{"formula": "otherwise H-saturated Si(001)(2×1) containing rebonded SB steps", "case": "reaction Ge2H6(g) → GeH3* + GeH3* (dissociative adsorption) at the two atoms of the upper terrace's last dimer (bare Si and bare Si), surface supercell of 4.73 nm²", "xc": "r²SCAN+rVV10", "remark": "other bonds change too; the product isn't quite the equation's", "zero-point correction to ΔE_rxn, from the separated reactants to the product [eV]": -0.02}